Formula; Space group; Functional; Formation energy [eV/atom]
SrTh2SiBi2; P-3m1; r2SCAN+rVV10; -0.86
Mg5Hf3N2; P-3m1; r2SCAN meta-GGA; -0.75
InTi2N2; P4/nmm; r2SCAN meta-GGA; -1.41
Zr3O; P63/mmc; r2SCAN meta-GGA; -1.36
Ir2AgP2Cl; P4mm; r2SCAN meta-GGA; -0.50
LiHgAl3Si3O12; P-1; r2SCAN meta-GGA; -2.79
Hf5In2B8; P-6m2; DFT (PBEsol); -0.88
IrO2H; R-3m; HSE06 hybrid DFT; -0.78
LiTlMgZnS4; I-4; r2SCAN+rVV10; -1.02
YBO3; R-3c; DFT (PBEsol); -3.15
Ag2BiCuAl4O12; P-1; r2SCAN meta-GGA; -1.82
CuZnAl2Si3BN8; P-4; HSE06 hybrid DFT; -0.99
Lu2ZnSe4; P63mc; r2SCAN meta-GGA; -1.71
MgZnBe2Se3S; Pm; r2SCAN+rVV10; -1.07
Heusler Ni2HfGa; -; revTPSS; -0.59
Sr2Zr3N5; P63/mmc; r2SCAN meta-GGA; -1.58